## rhombohedral Pb2ZrTiO6 (lead zirconium titanium oxide) [No. 160], point defect Mn_Ti
r²SCAN with HSE06 band edges results
remark: a charge may not be stable; such peaks were too low in GaN; this method missed its lab check on levels
PL band maximum ħω_max for radiative capture of a VBM hole in charge state -1: 1.13 eV

## decomposition of chemisorbed or physisorbed SiClN(CH3)2 to surface-bound SiN(CH3)2 and Cl on Co/Si-terminated CoSi2(110)
rev-vdW-DF2 results
remark: not checked against measurements
ΔE_rxn (species adsorbed separately): -0.28 eV

## the reaction Hf(CH3O)(CH3)* → Hf(CH3)* + CH3O* on Si-terminated HfSi(210) (axes b < c < a)
optB88-vdW//rev-vdW-DF2 results
remark: this method puts whole depositions too far uphill
ΔE_rxn (species adsorbed separately): 1.01 eV

## Si(001)-2×1 surface without adsorbates, band of the Si-O stretch of OH bonded to Si (mixed with the motion of the slab's own bonds; bend of OH bonded to Si; one mode per cell) at the reacting site after the step H2O(g) → OH* + H* (at the two atoms of one dimer (bare Si and bare Si)), 2.4 nm² surface cell
r²SCAN+rVV10 results
remark: not checked against measurements; the product may have lower forms
out-of-plane IR intensity per cell: 0.3 km/mol

## dissociative electron attachment to gas-phase WF5(SH) yielding WF4(SH)⁻ + F
CCSD(T)//ωB97X-D3(BJ) results
remark: not checked against measurements; a large triples correction; a ground state's spin is unsure
thermochemical reaction threshold ΔE(0 K): 2.11 eV

## rhombohedral Al5Mo intermetallic [No. 167], (O_i + V_Al) complex, vacancy on the 12c Al site, in a hole beside the vacant site
LAK + defect scattering theory results
remark: not checked against measurements
isotropic average of the dilute-limit defect resistivity per at.%: 27.2 μΩ cm per at.%

## gaseous RhCl5
PBE0-D3(BJ)//ωB97X-D3(BJ) results
remark: the singlet is spin-contaminated, so the true gap may be twice this
relative energy of the singlet (triplet taken as zero): 5.1 kJ/mol

## cubic TaC (tantalum carbide) [No. 225], tensile loading in the [110] direction, uniaxial stress state
DFT (r2SCAN) results
remark: past the first instability in r2SCAN
volume change at 10% tensile strain: 5.1 %
volume change at 12.5% tensile strain: 6.4 %
volume change at 15% tensile strain: 7.7 %
volume change at 17.5% tensile strain: 8.8 %
volume change at 20% tensile strain: 9.9 %
volume change at 22.5% tensile strain: 10.9 %

## unfunctionalized RuO2(110), ordered monolayer of the carboxylic acid C9H18O2 (R-COOH → RCOO* + H*, R = octyl, H* on a surface anion), 2-molecule cell, 5.1 molecules/nm²
rev-vdW-DF2 results
remark: not checked against measurements; r2SCAN+rVV10's magnetism here may be an artefact
bare-surface work function Φ_0: 5.70 eV

## CO loss from adsorbed Rh(hfac)(CO)2, Rh(hfac)(CO)2* → Rh(hfac)(CO)* + CO*, on Rh(111) at an Si precoverage of 10.2 nm⁻², 1.57 nm² cell, hfac: hexafluoroacetylacetonate
r²SCAN+rVV10//rev-vdW-DF2 results
remark: the same calculation in rev-vdW-DF2 missed its lab check on clean surfaces' barriers; the barrier may be too high, as the path starts above the reactants' lowest state; the slab's lower magnetic state isn't used; it binds differently on the clean surface
difference in gas-referenced transition-state energy between the covered and clean surfaces (covered − clean): 1.41 eV

## Ir(CH2CHCH2)(CH2CHCH) adsorbate on Ir(100)
RPBE//rev-vdW-DF2 results
remark: the same calculation in rev-vdW-DF2 missed its lab check
formation energy relative to Ir(s), CH4(g) and H2(g): 5.87 eV

## alpha-GaN, (In_Ga + Zn_Ga) complex, charge -1, atom: Zn with 4 N at 2.00 to 2.02 Å, part of the defect
PBEsol ΔSCF on r²SCAN geometries results
remark: such values missed their lab check, which had only other elements
Zn 2p core-level binding energy shift relative to substitutional Zn on the Ga site in charge state -1: 0.00 eV

## amorphous indium gallium oxide with an atomic In:Ga ratio of 3:1, In atom (bonded to 7 O at 2.08 to 2.64 Å), pristine structure from quench run 8
LAK on r²SCAN geometries results
remark: such values missed their lab check, which had only other elements; a learned potential made the glass
indium-115 quadrupolar coupling C_Q: -135 MHz

## otherwise bare In0.25Ga0.75N(10-10), reaction NH3(g) + CH3* → NH2* + CH4(g) (exchange with a surface group; the molecule's H atom bonds to the surface group's C atom, and the rest of the molecule stays on the surface) at a surface Ga atom, with an H-terminated N neighbour, 1.39 nm² supercell
rev-vdW-DF2//r²SCAN+rVV10 results
remark: not checked against measurements; one random arrangement of the alloy
E_ads before reaction (negative = bound): -1.43 eV
E(separated products) − E(separated reactants): -0.37 eV
reaction energy from separated reactants to adsorbed products, before desorption: -0.55 eV
energy needed to release the adsorbed product into the gas phase: 0.18 eV

## gas-phase dissociative ionization e⁻ + SePhCl → SePh + Cl⁺ + 2 e⁻
ωB97M-V//ωB97X-D3(BJ) results
remark: not checked against measurements
thermochemical reaction threshold ΔE(0 K): 15.47 eV

## clean NiSi(010) surface (indexed in Pnma with b as the shortest axis), C atom (bonded to H, 2 C and Hf; one of 5 alike) of intact adsorbed HfCp(NMe2)3, adsorbate coverage of 0.44 per nm²
RPBE ΔSCF on r²SCAN+rVV10 geometries results
remark: not checked against measurements; the thin slab distorts; the surface is metastable, as it has a lower form; a charge-transfer final state, so the main line may lie higher
core-level C 1s binding-energy shift (relative to C bonded to H, 2 C and Hf in gaseous HfCp(NMe2)3, after adding the adsorbate-free surface's work function): -0.07 eV